{"formula": "YNb2Ru3", "sg": "P4/mmm, tetragonal", "case": "(1 1 0) slab, 8.9-Å-thick slab", "xc": "r²SCAN", "theoretical band gap [eV]": 0.0}